[LDA] HfTiCN in P-6m2, 2 + 2 superlattice: mass density = 9.925 g cm⁻³, mean NN distance = 2.167 Å, unit-cell parameter a = 3.061 Å, unit-cell parameter c = 10.41 Å, average distance from N to its 6 nearest neighbors = 2.206 Å, average distance from C to its 6 nearest neighbors = 2.185 Å
[LDA] Mn₂Ni₂SeSTe₂ in #156, superlattice, 1/1 stacking: E_form = -0.18 eV atom⁻¹